DFT results

Task: estimate the DFT (PBE) result for Mn3CoSi4 (space group R3) (-2% axial strain in the [0001] direction).
Answer: volume 11.2 Å³ per atom

Task: estimate the r2SCAN meta-GGA result for Cd5S3Se2 (space group R3m) (remark: doubtful: it includes the strain energy of another functional's geometry).
Answer: formation energy -0.77 eV per atom

Task: estimate the DFT (PBE) result for Zn2SSe (space group P-4m2).
Answer: density 4.607 g/cm³ and mean distance to the nearest neighbour 2.398 Å

Q: What does PET-MAD-S 1.6+D3(BJ) (machine-learned potential) give for MgZn4S3Se2 (space group R3m)?
A: The elastic constant C44 is 23.50 GPa, the Poisson's ratio (Hill average) is 0.316, the longitudinal speed of sound in a polycrystal is 4.996 km/s, the transverse speed of sound in a polycrystal is 2.591 km/s and the elastic Debye temperature is 312.5 K.

Q: What does DFT (PBE) give for WMo3S3Te5 (space group Pm)?
A: The calculated band gap is 0.74 eV.

Task: estimate the PET-OMAD-S (machine-learned potential) result for SnGe (space group F-43m).
Answer: volume 28.5 Å³ per atom

Task: estimate the EAM (force field) result for Pt3Ag2Cu7 (space group P-4m2).
Answer: shear modulus (Hill average) 39.93 GPa, Young's modulus (Hill average) 109.1 GPa, elastic constant C11 154.2 GPa, elastic constant C12 123.5 GPa, elastic constant C13 123.1 GPa and elastic constant C33 174.8 GPa

Q: What does DFT (PBEsol) give for YHfCu2Si4 (space group P4mm)?
A: The density of states within about 0.2 eV of the Fermi level is 0.431 states/eV per atom.